Computed values

crystal; case; method; remark; E_B(Ir 4f7/2) (E_F = 0, calibrated to one experimental line) [eV]; XPS chemical shift of Ir 4f7/2 from the substrate component [eV]
bare Ir(111); "surface Ir atom (bonded to 9 Ir, and to C and Ru of the adsorbate; 0.2 Å above the adsorbate-free surface's top heavy atom; one of 2 alike) beside intact adsorbed RuCp2, coverage 0.98 per nm²"; PBEsol ΔSCF on r2SCAN+rVV10 geometries; "its lab check passed, but had no case like this; partly dissociated, with a bond stretched by over 18%; at best metastable, as a reacted form is lower"; 60.51; -0.29